Ni6CrGe (P4/mmm) by PBEsol+SOC => magnetization M 0.23 μB/atom